DFT results

Sr<sub>2</sub>CAs<sub>2</sub>ClBr (Cm, #8) by hybrid DFT (HSE06) → average first-shell bond length around the As site 1.749 Å